First-principles data

We ran rev-vdW-DF2//r²SCAN+rVV10 on the etch step (*O)2SiF2 + H2S(g) → (*O)SiF2(SH) + *OH (H2S breaking the Si-O back bond) on SiO$_2$(0001) (α-quartz, 9.7 geminal SiOH/nm²) (1.44 nm² cell) (remark: r2SCAN+rVV10 missed its lab check on barriers; a higher saddle may lie on the way) and found that its E$_a$ (from the adsorbed state) is 1.93 eV, its TS energy relative to isolated reactants is 1.45 eV and its E$_a$ (reverse) is 1.06 eV.
When a free-standing (001) film of 8 cation layers cut from polar orthorhombic (Pca21) ZrO2 (polar axis c, with 2 × (O replaced by 2 F) on each face per 27 Å² cell, faces named by its polarization as cut) is calculated with one-shot HSE06 on r²SCAN+rVV10 orbitals and geometries (remark: not checked against measurements), the parent-crystal ΔE vs. bulk monoclinic (P21/c) is 62.4 meV per cation.
When C on Si's site next to O on C's site in 4H-SiC [P63mc] (4H polytype, charge +2, on the Si site with 4 C at 1.88 to 1.89 Å and the C site with 4 Si at 1.88 to 1.90 Å, atom: Si with 1 O at 1.84 Å and 3 C at 1.84 to 1.86 Å, 1.8 Å from the defect) is calculated with DFT-r2SCAN, the ground-state Bader charge of Si is 2.81 e and the shift in the QTAIM atomic charge of Si from its value in the defect-free crystal is 0.07 e.
We ran r²SCAN on r²SCAN+rVV10 geometries on a surface Y atom (bonded to 6 O, and to Cl of the adsorbate; 1.6 Å below the adsorbate-free surface's top heavy atom) beside the adsorbed product of the step O-H* + HfCl4 → O-HfCl3* + HCl on bixbyite (Ia-3) Y$_2$O$_3$ with a hydroxylated (111) face carrying bridging OH at an areal density of 3.1 nm⁻² (coverage 0.52 per nm²) (remark: the product may have lower forms) and found that its ground-state Bader charge of Y is 2.17 e and its net Bader charge of the core-ionized yttrium atom, core-hole charge included is 2.48 e.